Calculated properties

BiSeZr (C2/m) | hybrid DFT (HSE06) | computed E_g 0.00 eV
SnVS3Se (P3m1) | hybrid DFT (HSE06) | magnetic moment per atom 0.17 μB/atom
I4In2Sr (C2/m), at 2 GPa | DD-r²SCANH+SOC | computed E_g 3.07 eV
F3HLa4Se2Te2 (Cm) | DFT-PBEsol (remark: doubtful) | average ε_∞ 7.939 | static refractive index n(0) averaged over directions 2.818
BaClI3Sr (R3m) | DFT-PBEsol | average ε_∞ 3.756 | static refractive index n(0) averaged over directions 1.938 | birefringence Δn (n_e − n_o) -0.007
Mo2WN6 (C222) | DFT-PBEsol | bulk modulus K 101 GPa
K3Rh3SeTe5 (Cm) | DFT (r2SCAN) (remark: doubtful) | hole effective mass (harmonic mean over directions) 0.665 m₀
Ni5Pt (P-6m2), -1.5% biaxial strain in the (0001) plane | DFT (r2SCAN) | DOS within ~0.2 eV of E_F 1.338 states/eV per atom | spin polarization near the Fermi level -77.89 % | highest spin moment of any atom 0.869 Bohr magnetons | strain energy 7.222 meV/atom | mean biaxial stress (tension positive) -6.952 GPa
Ti3Ir2NiAl3 (P-62m) | MACE-MPA-0 (machine-learned potential) | bulk modulus K 147 GPa
CuInY (P63/mmc), on the lattice of ScCuIn | DFT-PBEsol | average nearest-neighbor distance 2.733 Å | average of the 14 shortest interatomic distances from the Y site 3.040 Å
Al3CuTi4 (P3m1) | EAM (force field) | Hill-averaged shear modulus G_H 25.62 GPa | Hill-averaged Young's modulus 69.48 GPa | elastic constant C11 126.2 GPa | elastic constant C12 73.22 GPa | elastic constant C13 47.85 GPa | elastic constant C33 133.3 GPa
BaS4SrZr (P21/m), on the lattice of BaSrTiS4 | DFT-PBEsol (remark: without LO-TO splitting) | highest optical phonon frequency at Γ 426 cm⁻¹